Simulation summary

Formula & Case & Method & Remark & Kinetic energy of the slab (at 241.1 fs) [eV] & Kinetic energy of the slab (at 281.2 fs) [eV] \\
\hline
rearranged NH2/NH-functionalized a-Si3N4 surface & one impact of a neutral 35 eV Ar atom, normal incidence, aimed 0.1 Å from the highest Si atom, on a line passing 0.60 Å from H 0.7 Å above the top and 0.66 Å from N at the top, slab at 0 K, depth measured below the host's highest atom, negative above it & r²SCAN molecular dynamics & the total energy wasn't well conserved; one trajectory, not a mean; a learned potential made the glass & 11.54 & 10.63 \\